Simulation summary

LAK on r2SCAN geometries predicts that an O atom (bonded to 1 In, 1 Ga and 1 Zn; 3.68 Å from the defect) at interstitial H (charge -1; as a hydroxyl; nearest metals Zn at 2.5 Å, In at 2.7 Å, Zn at 2.7 Å, Ga at 3.0 Å and Zn at 3.2 Å) in low-density amorphous InGaZnO₄ (5.24 g/cm³) (remark: such values missed their lab check; a learned potential made the glass; metals trap two of the electrons, and in HSE06 such forms are almost never as stable as charge +1; includes a lasting rearrangement of the glass) has a ¹⁷O quadrupole coupling C_Q (eQV_zz/h) of 4.51 MHz.